formula  system  method  remark  quadrupole coupling C_Q of ¹⁷O [MHz]
a-InGaZnO₄  O atom (bonded to 1 In, 1 Ga and 1 Zn; 3.06 Å from the defect) at an O vacancy holding one H (charge -1; as H on metal; the missing O was bonded to 3 In and 1 Ga; nearest metals In at 1.6 Å, In at 1.8 Å, In at 2.2 Å, Zn at 3.5 Å and Ga at 3.6 Å)  LAK on r2SCAN geometries  such values missed their lab check; a learned potential made the glass; metals trap two of the electrons, and in HSE06 such forms are almost never as stable as charge +1; the sign means little, as η is near 1  -4.42